First-principles data

DFT-r2SCAN predicts that RbCuS₂ (Cmcm) has a ΔEf of -0.7 eV per atom. HSE06+D3 predicts that P₂O₃ (P1̄) has a ΔEf of -1.7 eV per atom. As measured, P4O6 (P21/m) has a formation enthalpy of -1640.1 kJ/mol (298 K). DFT-r2SCAN predicts that Hf₂MnIr (P4/mmm) has a ΔEf of -0.6 eV per atom. r2SCAN+U predicts that Ruddlesden–Popper Sr₃Fe₂O₅F₂ has a ΔEf of -2.9 eV per atom. DFT-r2SCAN predicts that Ti₅Ru₈Ge₃ (Pm3̄m) has a ΔEf of -0.8 eV per atom. DFT-r2SCAN predicts that Cu2Zn2VW3O16 (P2) has a ΔEf of -1.9 eV per atom. DFT-r2SCAN gives InGa₇O₁₁F₂ (C2/m) a ΔEf of -2.1 eV per atom. r2SCAN+rVV10 gives CdS₂ (P4̄2₁m) a ΔEf of -0.4 eV per atom.